compound; symmetry; method; bulk modulus [GPa]
Al7AuLa2; No. 115; DFT-PBEsol; 81
SnCu2MgTe3Se; No. 8; PET-OMat-S (machine-learned potential); 45
SrCu4P2; R-3m; PET-OMat-S (machine-learned potential); 90
Al2Ag2S3O; No. 7; MACE-MPA-0 (machine-learned potential); 41
Pt7In; Fm-3m; DFT-HSE06; 246
Ag2Na2Cl3Br; No. 123; vdW-DF-cx; 39
NbTaSb2O10; No. 38; SevenNet-0 (machine-learned potential); 68
In2AuNi2; No. 156; DFT-PBEsol; 128
Nb4CuGaC2; P-6m2; DFT-PBEsol; 195
GaAlSSe2; Cc; PET-MAD-S 1.6 (machine-learned potential); 34
AlGa2CuLa; No. 44; SevenNet-l3i5 (machine-learned potential); 76
PbSrSeO6; No. 149; PET-OMat-S (machine-learned potential); 83